Simulation summary

Crystal & Case & Theory & Remark & Result \\
\hline
(Ca, Ge)-codoped GaN in the rocksalt structure (12.5% and 12.5% of cation sites, respectively) & fully relaxed Ga36Ca6Ge6N48 supercell, one special quasi-random structure & r2SCAN+rVV10 & - & mean Bader charge of Ga 1.65 e; mean Bader charge of Ge 2.04 e; mean Bader charge of Ca 1.46 e; mean Bader charge of N -1.67 e \\
(Ca, Nb)-codoped GaN in the rocksalt structure (33.3% and 16.7% of cation sites, respectively) & fully relaxed Ga24Ca16Nb8N48 supercell, one special quasi-random structure & r2SCAN+rVV10 & - & mean Bader charge of Ga 1.60 e; mean Bader charge of Nb 2.39 e; mean Bader charge of Ca 1.45 e; mean Bader charge of N -1.68 e \\
(Li, Ti)-codoped GaN in the rocksalt structure (4.17% and 8.33% of cation sites, respectively) & fully relaxed Ga42Ti4Li2N48 supercell, one special quasi-random structure & r2SCAN+rVV10 & - & mean Bader charge of Ga 1.75 e; mean Bader charge of Li 0.89 e; mean Bader charge of Ti 2.11 e; mean Bader charge of N -1.75 e \\
zinc- and zirconium-codoped wurtzite GaN, with 8.33% and 8.33% of cation sites occupied, respectively & (0001) growth plane, +2% biaxial strain, disorder represented by a single quasi-random Ga40Zn4Zr4N48 supercell & r2SCAN+rVV10 & - & mean Bader charge of Ga 1.65 e; mean Bader charge of Zn 1.11 e; mean Bader charge of Zr 2.31 e; mean Bader charge of N -1.66 e \\
rock salt GaN with Mg on 12.5% of the cation sites and Ge on 12.5% of the cation sites & stress-free, one quasi-random Ga36Mg6Ge6N48 cell & r2SCAN+rVV10 & - & mean Bader charge of Ga 1.75 e; mean Bader charge of Ge 2.12 e; mean Bader charge of Mg 1.72 e; mean Bader charge of N -1.79 e \\
polar o-ZrO2 with 12.5% of the cations replaced by Ga and 3.12% of the O sites left vacant as compensation & (111) growth plane, 0% biaxial strain, disorder represented by a single quasi-random Zr28Ga4O62 supercell & r2SCAN+rVV10 & the polar phase is strongly distorted & mean Bader charge of Ga 2.00 e; mean Bader charge of Zr 2.68 e; mean Bader charge of O -1.34 e \\
polar o-ZrO2 with 6.25% of the cations replaced by Ga and 1.56% of the O sites left vacant as compensation & lattice-matched to the polar phase's (111) plane under 0% biaxial strain, own minimum-energy orientation, cation disorder from a single Zr30Ga2O63 SQS & r2SCAN+rVV10 & - & mean Bader charge of Ga 2.01 e; mean Bader charge of Zr 2.69 e; mean Bader charge of O -1.34 e \\